First-principles data

| Formula | Case | Theory | Magnetic moment per atom [μB/atom] | lab value |
|---|---|---|---|---|
| L21 Co2FeAl | +1.5% uniaxial strain along [111] | GGA-PBEsol | 1.24 | unstrained Co2FeAl (Fm-3m): saturation moment per atom = 1.38 μB (at 4.2 or 5 K) |